r²SCAN+U gives CoTi(PO4)2 (space group P-1, no. 2) a number of 2p electrons per oxygen atom in filled states of 5.0 and a DOS-weighted average of E − E_VBM over occupied O 2p states of -3.65 eV.
r²SCAN+rVV10 gives Rb3TbEr2S6 (space group C2/m) a number of 4p electrons per rubidium atom in filled states of 6.0, a DOS-weighted average of E − E_VBM over occupied Rb 4p states of -10.18 eV, a number of 5d electrons per terbium atom in filled states of 1.8, a number of 5d electrons per erbium atom in filled states of 1.8, a number of 3p electrons per sulfur atom in filled states of 4.9 and a DOS-weighted average of E − E_VBM over occupied S 3p states of -1.47 eV.
r²SCAN gives LaIr2As2 (space group P4/nmm, no. 129) a number of 4s electrons per arsenic atom in filled states of 1.5, an occupied As 4s band center relative to the Fermi level of -12.25 eV, a number of 4p electrons per arsenic atom in filled states of 3.4 and an occupied As 4p band center relative to the Fermi level of -4.84 eV.
r²SCAN gives ZrAg3In (space group Cmcm) a number of 4d electrons per zirconium atom in filled states of 3.2, an occupied Zr 4d band center relative to the Fermi level of -2.08 eV, a number of 4d electrons per silver atom in filled states of 9.8, an occupied Ag 4d band center relative to the Fermi level of -5.24 eV, a number of 5s electrons per indium atom in filled states of 1.3 and an occupied In 5s band center relative to the Fermi level of -6.30 eV.
r²SCAN+U predicts that Sr2Co(CO3)F5 (space group P2_1/c, no. 14) has a number of 2p electrons per fluorine atom in filled states of 5.7 and a DOS-weighted average of E − E_VBM over occupied F 2p states of -3.46 eV.
r²SCAN predicts that TiTa2B4 (space group Immm, no. 71) has a number of 3d electrons per titanium atom in filled states of 2.9, an occupied Ti 3d band center relative to the Fermi level of -3.24 eV, a number of 5d electrons per tantalum atom in filled states of 3.9, an occupied Ta 5d band center relative to the Fermi level of -3.58 eV, a number of 2p electrons per boron atom in filled states of 2.6 and an occupied B 2p band center relative to the Fermi level of -5.19 eV.
r²SCAN+rVV10 predicts that C7H12N2O2 (space group P-1, no. 2) has a number of 2p electrons per carbon atom in filled states of 2.7, a DOS-weighted average of E − E_VBM over occupied C 2p states of -4.75 eV, a number of 1s electrons per hydrogen atom in filled states of 0.7, a DOS-weighted average of E − E_VBM over occupied H 1s states of -4.90 eV, a number of 2p electrons per oxygen atom in filled states of 4.7 and a DOS-weighted average of E − E_VBM over occupied O 2p states of -2.65 eV.
r²SCAN gives ScZr3Al8 (space group R3m, no. 160) a number of 3d electrons per scandium atom in filled states of 1.9, an occupied Sc 3d band center relative to the Fermi level of -1.60 eV, a number of 4d electrons per zirconium atom in filled states of 3.2, an occupied Zr 4d band center relative to the Fermi level of -1.78 eV, a number of 3p electrons per aluminum atom in filled states of 2.3 and an occupied Al 3p band center relative to the Fermi level of -3.72 eV.
r²SCAN predicts that La3Au4In4 (space group Immm, no. 71) has a number of 5s electrons per indium atom in filled states of 1.2, an occupied In 5s band center relative to the Fermi level of -5.85 eV, a number of 5p electrons per indium atom in filled states of 2.2 and an occupied In 5p band center relative to the Fermi level of -2.91 eV.
r²SCAN gives MgIr2Si (space group Cmcm, no. 63) a number of 5d electrons per iridium atom in filled states of 8.3, an occupied Ir 5d band center relative to the Fermi level of -3.30 eV, a number of 3p electrons per silicon atom in filled states of 2.9 and an occupied Si 3p band center relative to the Fermi level of -5.24 eV.
r²SCAN predicts that KAc4F13 (space group I-4) has a number of 2p electrons per fluorine atom in filled states of 5.6 and a DOS-weighted average of E − E_VBM over occupied F 2p states of -1.26 eV.
r²SCAN gives LaYAuSi3 (space group Fmmm, no. 69) a number of 5d electrons per lanthanum atom in filled states of 2.4, an occupied La 5d band center relative to the Fermi level of -2.69 eV, a number of 4f electrons per lanthanum atom in filled states of 0.2, an occupied La 4f band center relative to the Fermi level of -2.27 eV, a number of 4d electrons per yttrium atom in filled states of 2.1 and an occupied Y 4d band center relative to the Fermi level of -2.47 eV.
r²SCAN+rVV10 predicts that TlIn5Cl6 (space group C2/m, no. 12) has a number of 3p electrons per chlorine atom in filled states of 5.4 and a DOS-weighted average of E − E_VBM over occupied Cl 3p states of -3.55 eV.
r²SCAN predicts that Ba8Bi4O17 (space group I4mm, no. 107) has a number of 2p electrons per oxygen atom in filled states of 5.2 and a DOS-weighted average of E − E_VBM over occupied O 2p states of -2.35 eV.
r²SCAN predicts that La2Ir4Ge3As (space group P-4m2, no. 115) has a number of 4p electrons per arsenic atom in filled states of 3.4 and an occupied As 4p band center relative to the Fermi level of -4.61 eV.
r²SCAN gives Zr4In2CP (space group P-3m1) a number of 4d electrons per zirconium atom in filled states of 3.0, an occupied Zr 4d band center relative to the Fermi level of -2.35 eV, a number of 5s electrons per indium atom in filled states of 1.2, an occupied In 5s band center relative to the Fermi level of -5.15 eV, a number of 5p electrons per indium atom in filled states of 2.2 and an occupied In 5p band center relative to the Fermi level of -2.06 eV.
r²SCAN gives Sr4ZnRe2O12 (space group R-3m, no. 166) a number of 3d electrons per zinc atom in filled states of 9.9, a DOS-weighted average of E − E_VBM over occupied Zn 3d states of -3.83 eV, a number of 5d electrons per rhenium atom in filled states of 3.8, a DOS-weighted average of E − E_VBM over occupied Re 5d states of -5.15 eV, a number of 2p electrons per oxygen atom in filled states of 5.0 and a DOS-weighted average of E − E_VBM over occupied O 2p states of -2.34 eV.
r²SCAN predicts that Sc4Pd2PtAu (space group R-3m, no. 166) has a number of 5d electrons per gold atom in filled states of 9.6 and an occupied Au 5d band center relative to the Fermi level of -5.45 eV.
r²SCAN predicts that Zr4Co7Ga6 (space group Im-3m, no. 229) has a number of 4p electrons per gallium atom in filled states of 2.5 and an occupied Ga 4p band center relative to the Fermi level of -2.83 eV.
r²SCAN+U predicts that NaPb2MoF8 (space group P2/m, no. 10) has a number of 6s electrons per lead atom in filled states of 1.9, a DOS-weighted average of E − E_VBM over occupied Pb 6s states of -5.50 eV, a number of 6p electrons per lead atom in filled states of 0.7, a DOS-weighted average of E − E_VBM over occupied Pb 6p states of -4.58 eV, a number of 4d electrons per molybdenum atom in filled states of 3.8 and a DOS-weighted average of E − E_VBM over occupied Mo 4d states of -2.32 eV.
r²SCAN predicts that YCu2Ge2 (space group I4/mmm, no. 139) has a number of 4p electrons per germanium atom in filled states of 3.3 and an occupied Ge 4p band center relative to the Fermi level of -3.63 eV.
r²SCAN gives La2ScPd4Sb3 (space group P-4m2, no. 115) a number of 4d electrons per palladium atom in filled states of 9.3, an occupied Pd 4d band center relative to the Fermi level of -3.50 eV, a number of 5s electrons per antimony atom in filled states of 1.5, an occupied Sb 5s band center relative to the Fermi level of -10.17 eV, a number of 5p electrons per antimony atom in filled states of 3.6 and an occupied Sb 5p band center relative to the Fermi level of -3.48 eV.
r²SCAN gives GdPtF7 (space group P2_1/c, no. 14) a number of 2p electrons per fluorine atom in filled states of 5.5 and a DOS-weighted average of E − E_VBM over occupied F 2p states of -3.33 eV.
r²SCAN+rVV10 predicts that NaBaAuSnS4 (space group I-4, no. 82) has a number of 5p electrons per tin atom in filled states of 2.0, a number of 3p electrons per sulfur atom in filled states of 4.9 and a DOS-weighted average of E − E_VBM over occupied S 3p states of -3.37 eV.
r²SCAN+U predicts that TaWO5 (space group C2/c, no. 15) has a number of 5d electrons per tantalum atom in filled states of 2.3, a DOS-weighted average of E − E_VBM over occupied Ta 5d states of -4.85 eV, a number of 5d electrons per tungsten atom in filled states of 3.2, a DOS-weighted average of E − E_VBM over occupied W 5d states of -4.35 eV, a number of 2p electrons per oxygen atom in filled states of 4.9 and a DOS-weighted average of E − E_VBM over occupied O 2p states of -3.67 eV.
r²SCAN+U+rVV10 gives Cu5RuBr12 (space group C2/m) a number of 3d electrons per copper atom in filled states of 9.6, a DOS-weighted average of E − E_VBM over occupied Cu 3d states of -3.45 eV, a number of 4d electrons per ruthenium atom in filled states of 6.8, a DOS-weighted average of E − E_VBM over occupied Ru 4d states of -2.27 eV, a number of 4p electrons per bromine atom in filled states of 5.4 and a DOS-weighted average of E − E_VBM over occupied Br 4p states of -3.01 eV.
r²SCAN+rVV10 gives La3AgO (space group Cmcm) a number of 5d electrons per lanthanum atom in filled states of 2.1, an occupied La 5d band center relative to the Fermi level of -1.54 eV, a number of 4f electrons per lanthanum atom in filled states of 0.1, an occupied La 4f band center relative to the Fermi level of -2.04 eV, a number of 4d electrons per silver atom in filled states of 9.7 and an occupied Ag 4d band center relative to the Fermi level of -5.11 eV.
r²SCAN gives CrNiPdPt (space group I-4m2, no. 119) a number of 3d electrons per chromium atom in filled states of 4.9, an occupied Cr 3d band center relative to the Fermi level of -2.11 eV, a number of 3d electrons per nickel atom in filled states of 8.8, an occupied Ni 3d band center relative to the Fermi level of -1.78 eV, a number of 4d electrons per palladium atom in filled states of 9.3 and an occupied Pd 4d band center relative to the Fermi level of -3.47 eV.
r²SCAN+rVV10 gives Sr3GaBi (space group C2/m, no. 12) a number of 6p electrons per bismuth atom in filled states of 4.9 and an occupied Bi 6p band center relative to the Fermi level of -1.77 eV.
r²SCAN gives Ti8FeGa2 (space group Immm) a number of 3d electrons per titanium atom in filled states of 2.9, an occupied Ti 3d band center relative to the Fermi level of -1.47 eV, a number of 3d electrons per iron atom in filled states of 6.9, an occupied Fe 3d band center relative to the Fermi level of -2.36 eV, a number of 4s electrons per gallium atom in filled states of 1.2 and an occupied Ga 4s band center relative to the Fermi level of -6.94 eV.
r²SCAN+U gives KScPuBr6 (space group P-31c, no. 163) a number of 4p electrons per bromine atom in filled states of 5.4 and a DOS-weighted average of E − E_VBM over occupied Br 4p states of -4.76 eV.
r²SCAN predicts that La2OsO5 (space group I4/m) has a number of 5d electrons per lanthanum atom in filled states of 1.1, a DOS-weighted average of E − E_VBM over occupied La 5d states of -3.66 eV, a number of 4f electrons per lanthanum atom in filled states of 0.2, a DOS-weighted average of E − E_VBM over occupied La 4f states of -2.57 eV, a number of 5d electrons per osmium atom in filled states of 5.6 and a DOS-weighted average of E − E_VBM over occupied Os 5d states of -5.08 eV.